DFT results

* Ta5NbC3 (space group P31m): SCAN+rVV10 volume per atom 13.6 Å3/atom
* orthorhombic ordered Sn$_{0.4}$Si$_{0.6}$ (space group Imma), same cell size and shape as Ge$_{2}$Si$_{3}$: AM05 density of states within about 0.2 eV of the Fermi energy 0.085 states/eV per atom
* tetragonal Al4 Co1 Fe1 Ir4 Ni2 Zr4 (space group I$\bar{4}$2m), ε$_{biax}$ = +4.5% in the (001) plane: r²SCAN calculated bandgap energy 0.00 eV
* hexagonal Cd1 Ni5 (space group P$\bar{6}$2m): WC density of states within about 0.2 eV of the Fermi energy 1.481 states/eV per atom, spin polarization near the Fermi level -68.91 %, max. atomic spin moment m$_{s}$ 0.527 μ_B
* diyttrium carbide electride (space group R$\bar{3}$m), shear strain of +5.4% between the [0001] and [11$\bar{2}$0] directions: HSE density of states within about 0.2 eV of the Fermi energy 0.473 states/eV per atom, Fermi-surface average of v$_{F}$ 3.800 10⁵ m/s
* Rh7Ag (space group Fm-3m), +2.4% biaxial strain in the (001) plane, other dimensions held: HSEsol density of states within about 0.2 eV of the Fermi energy 0.913 states/eV per atom, energy relative to the unstrained structure 27.94 meV per atom, mean biaxial stress (tension positive) 12.88 GPa
* rhombohedral Co1 Li1 Se2 (space group R$\bar{3}$m): HSE calculated bandgap energy 1.15 eV
* hexagonal Ag3 Cd1 (space group P6$_{3}$/mmc), ε$_{biax}$ = +0.75% in the (0001) plane: HSE calculated bandgap energy 0.00 eV